DFT results

Cs2SnI6 (cesium tin(IV) iodide) (Fm-3m, cubic), +0.75% equibiaxial strain in (001) by PBEsol -> crystal density 4.914 g/cm³, mean NN distance 3.140 angstrom, shortest bond length from I to its first coordination sphere 2.869 angstrom, maximum first-shell bond length around iodine 2.874 angstrom, strain perpendicular to the (001) plane -0.926 %
CuAu-I AlInAs2, -0.8% strain applied along the [110] axis by PET-OMAD-S (machine-learned potential) -> atomic volume 25.4 Å³ per atom
W3MoS3Se5 (P3m1), -3% uniaxial strain along [11-20] by GFN1-xTB (tight binding) -> strain-induced change in total energy 9.719 meV atom⁻¹, uniaxial normal stress (compression negative) -5.921 GPa
SiGe9 (Imm2, orthorhombic) by LDA -> E_form 0.00 eV/atom
ZrTaSiGe (Pmm2, orthorhombic) by PW91 -> electronic DOS in a window of about ±0.2 eV centered on the Fermi energy 0.410 states/eV per atom
GaAlBN3 (Cm) by rev-vdW-DF2 -> atomic volume 12.5 Å³ per atom
Nb2Si3C3Sn2 (P3m1, trigonal), constrained to the Ge2Si3C3Sn2 lattice by rev-vdW-DF2 -> mean NN distance 2.124 angstrom, average distance from the Nb site to its first coordination shell 2.704 angstrom
GeSb2Se2Te2, sheet, uniaxial strain of -1.5% parallel to the shortest primitive vector by LDA (remark: doubtful) -> IP 6.05 eV